Simulation summary

| Crystal | Symmetry | Functional | Remark | Excess enthalpy over a mechanical mixture of Fm$\bar{3}$m KNa$_2$P and Fm$\bar{3}$m KNa$_2$As [meV/atom] |
|---|---|---|---|---|
| K3Na6AsP2 | Immm | HSE06 | doubtful: it includes the strain energy of another functional's geometry | 1.328 |